Calculated properties

formula & symmetry & functional & result \\
\hline
Pd7As & Fm-3m & r²SCAN & mean atoms-in-molecules (AIM) charge on Pd -0.03 e; mean atoms-in-molecules (AIM) charge on As 0.23 e \\
trigonal Cs$_{2}$CaCdI$_{6}$ & P$\bar{3}$m1 & r2SCAN+rVV10 & mean atoms-in-molecules (AIM) charge on Cs 0.86 e; mean atoms-in-molecules (AIM) charge on Ca 1.49 e; mean atoms-in-molecules (AIM) charge on Cd 0.87 e; mean atoms-in-molecules (AIM) charge on I -0.68 e \\